When trigonal Sn2PbSeTe2 in P3m1 is calculated with DFT (PBE), the elastic constant C11 is 71.25 GPa, the elastic constant C12 is 19.14 GPa, the elastic constant C13 is 20.07 GPa, the elastic constant C33 is 32.56 GPa and the elastic constant C44 is -98.10 GPa.

When Sr2ScNbO6 in Pmm2 is calculated with MACE-MPA-0+D3(BJ) (machine-learned potential), the lowest optical phonon at the zone centre (negative if imaginary) is -106.9 cm⁻¹.

When ScInN2 in R-3m (+2.4% uniaxial strain along [1-100], other dimensions held) is calculated with DFT (PBE), the energy relative to the unstrained cell is 7.326 meV/atom and the uniaxial stress, positive in tension is 8.014 GPa.

When BaWO3 in Pm-3m is calculated with PET-OMat-S (machine-learned potential), the longitudinal speed of sound in a polycrystal is 5.229 km/s, the transverse speed of sound in a polycrystal is 2.745 km/s and the elastic Debye temperature is 374.3 K.

When Na3Li3CdBr8 in C2/m (+1.5% biaxial strain in the (100) plane) is calculated with DFT (PBEsol), the longest distance from Li to its first shell of neighbours is 2.894 Å and the strain normal to the (100) plane is -1.012 %.

We ran r2SCAN meta-GGA on LaAu in Cmcm (at 2 GPa) and found that its density of states within about 0.2 eV of the Fermi level is 0.646 states/eV per atom and its mean Fermi velocity is 4.888 10⁵ m/s.

When tetragonal Ni2NF in P-4m2 is calculated with DFT (PBEsol) (remark: doubtful), the density of states within about 0.2 eV of the Fermi level is 0.339 states/eV per atom.

We ran optB86b-vdW on 1T-HfSe2 in P-3m1 (biaxial ε∥ = -4.5%, (0001) plane) and found that its volume is 23.1 Å³ per atom.

Experimentally, Ru (P63/mmc) has a shear modulus of 176 GPa and a Young's modulus of 414 GPa (static). Experimentally, Ru (hcp, P63/mmc) has a Poisson's ratio of 0.25 (298 K, annealed). When cubic Ru in Fm-3m is calculated with SevenNet-l3i5 (machine-learned potential), the shear modulus (Hill average) is 91.82 GPa, the Young's modulus (Hill average) is 251.3 GPa, the elastic constant C11 is 393.6 GPa, the elastic constant C12 is 281.0 GPa, the elastic constant C44 is 127.4 GPa and the Poisson's ratio (Hill average) is 0.368.

We ran rigid-ion Morse (force field) on rhombohedral ordered Sn0.75Si0.25O2 in R-3 (under uniaxial strain of +3% in the [11-20] direction, other dimensions fixed) and found that its energy relative to the unstrained cell is 11.92 meV/atom and its uniaxial stress, positive in tension is 11.87 GPa.

When orthorhombic KNaMn2F7 in Imma is calculated with r2SCAN meta-GGA, the net magnetic moment is 0.82 μB per atom.

We ran rigid-ion Morse (force field) on BaSrTiSnO6 in Pmm2 (remark: doubtful) and found that its lowest optical phonon at the zone centre (negative if imaginary) is 102.3 cm⁻¹.

When orthorhombic Co3RuSi8 in Cmmm is calculated with BLYP (remark: doubtful: it includes the strain energy of another functional's geometry), the formation energy is -0.09 eV per atom.

When orthorhombic ZnSiN2 in Pna2_1 (-2% [010] uniaxial strain) is calculated with DFT (PBEsol), the hole mass (harmonic mean over directions) is 1.060 m_e, the energy relative to the unstrained cell is 3.912 meV/atom and the uniaxial stress, positive in tension is -5.999 GPa.

When monoclinic BaSb2 in C2/m is calculated with r2SCAN meta-GGA (remark: doubtful: it includes the strain energy of another functional's geometry), the formation energy is -0.76 eV per atom.

We ran PBE+SOC on hexagonal ordered Si0.5Ge0.5 in P6_3/mmc and found that its density of states within about 0.2 eV of the Fermi level is 0.367 states/eV per atom, its mean Fermi velocity is 11.35 10⁵ m/s and its energy relative to the Imm2 structure is 320.8 meV/atom.

We ran MACE-MPA-0 (machine-learned potential) on triclinic ordered In0.5Ga0.5Sb in P1 (Cm ordered phase, 58% dissimilar pairs) and found that its volume is 32.8 Å³ per atom.

When tetragonal SrPbTi2O6 in P4/mmm (biaxial ε∥ = -0.75%, (001) plane) is calculated with r2SCAN meta-GGA, the volume is 12.0 Å³ per atom.

We ran GFN1-xTB (tight binding) on cubic NaAg3I4 in P-43m (biaxial ε∥ = -1.5%, (001) plane) and found that its volume is 36.6 Å³ per atom.

We ran PET-MAD-S 1.6 (machine-learned potential) on trigonal ZrTaNb4N6 in P3m1 (ε_biax = +1.5% in the (0001) plane, all other strains zero) and found that its energy relative to the unstrained cell is 9.576 meV/atom and its mean in-plane stress, positive in tension is 9.269 GPa.

In experiments on unstrained InGaO3 (β-Ga2O3 type, C2/m), the band gap is 3.3 eV (approximate). When InGaO3 II (+1.5% [0001] uniaxial strain) is calculated with PBE0@PBE, the computed smallest direct gap is 4.035 eV.

When cubic ZrNi4Zn in F-43m (under uniaxial strain of +1.6% in the [001] direction, other dimensions fixed) is calculated with DFT (PBEsol), the mean distance to the nearest neighbour is 2.487 Å, the shortest distance from Zr to its first shell of neighbours is 2.777 Å and the longest distance from Zr to its first shell of neighbours is 2.908 Å.

Measurements on InN (wurtzite, P63mc) find a band gap of 0.69 eV (298 K). When rock-salt InN in Fm-3m is calculated with r2SCAN meta-GGA, the computed smallest direct gap is 1.308 eV.

As measured, AlN (P63mc) has a band gap of 6.2 eV (wurtzite, 298 K). When wurtzite AlN in P63mc is calculated with HSE06 hybrid DFT, the computed band gap is 5.54 eV.